When the (010) surface of Pb3Se2Te [P21/m] (4.4 Å film) is calculated with DFT (PBEsol), the surface energy is 0.3 J/m2.
When the (0001) surface of hexagonal Na3Sb [P63/mmc] (19.1 Å film) is calculated with DFT-LDA (remark: doubtful: it includes the strain energy of another functional's geometry), the surface energy is 0.3 J/m2.
When the (100) surface plane of ZrTiCoSi2 [I-4m2, No. 119] (7.5-Å-thick slab) is calculated with DFT (PBEsol), the surface energy is 2.0 J/m2.
When the (100) surface plane of B3N2P [Imm2, No. 44] (5.5-Å-thick slab) is calculated with DFT-LDA, the surface energy is 1.5 J/m2.
We ran DFT (PBEsol) on the (010) surface plane of RuNiGe2 [Pmc2_1, No. 26] (18.5-Å-thick slab) and found that its surface energy is 2.7 J/m2.
When the (100) surface plane of NbWMo [Fmm2, No. 42] (4.8-Å-thick slab) is calculated with DFT (PBEsol), the surface energy is 3.6 J/m2.
We ran DFT (PBEsol) on the (001) surface plane of fcc NiH (5.5-Å-thick slab) and found that its surface energy is 1.6 J/m2.
When the (11-20) surface of FeMnSSe [R3m] (7.0 Å film) is calculated with SevenNet-l3i5 (machine-learned potential), the surface energy is 0.3 J/m2.
When the (111) surface plane of fluorite-type NiSi2 (12.4-Å-thick slab) is calculated with DFT (PBEsol), the surface energy is 1.2 J/m2.
When the (11-20) surface plane of CdZnTe2 [P3m1, No. 156] (4.4-Å-thick slab) is calculated with SevenNet-0 (machine-learned potential), the surface energy is 0.1 J/m2.
We ran PET-OMat-S (machine-learned potential) on the (010) surface plane of BaSeS [Cc, No. 9] (9.9-Å-thick slab) and found that its surface energy is 0.5 J/m2.
When the (11-20) surface of IrCu [R-3m] (6.7 Å film) is calculated with r2SCAN meta-GGA, the surface energy is 2.5 J/m2.
When the (11-20) surface plane of Ga2AsSb [P3m1, No. 156] (10.6-Å-thick slab) is calculated with SevenNet-l3i5 (machine-learned potential), the surface energy is 0.4 J/m2.
When the (001) surface plane of TaNO [C2/m, No. 12] (6.4-Å-thick slab) is calculated with DFT (PBE) (remark: doubtful: it includes the strain energy of another functional's geometry), the surface energy is 1.0 J/m2.
We ran DFT (PBEsol) on the (010) surface plane of TaWSi4 [Cmmm, No. 65] (8.0-Å-thick slab) and found that its surface energy is 2.4 J/m2.
When the (0001) surface plane of CoNi2 [P-3m1, No. 164] (12.0-Å-thick slab) is calculated with DFT (PBEsol), the surface energy is 2.2 J/m2.